Calculated properties

Q: What does G0W0 from r2SCAN (with r2SCAN's spin-orbit coupling added) give for LaTeCl [P4/nmm]?
A: The calculated direct QP gap minus fundamental QP gap (G_0W_0, SOC included) is 0.00 eV.

Task: estimate the G0W0 from r2SCAN (with r2SCAN's spin-orbit coupling added) result for TiSnO4 [Cmmm].
Answer: calculated direct QP gap minus fundamental QP gap (G_0W_0, SOC included) 0.00 eV

Q: What does G0W0 from r2SCAN (with r2SCAN's spin-orbit coupling added) give for Ag2ZnSiTe4 [I-4]?
A: The calculated direct QP gap minus fundamental QP gap (G_0W_0, SOC included) is 0.00 eV.

Task: estimate the G0W0 from r2SCAN (with r2SCAN's spin-orbit coupling added) result for SrTiTeO6 [P312].
Answer: calculated direct QP gap minus fundamental QP gap (G_0W_0, SOC included) 0.23 eV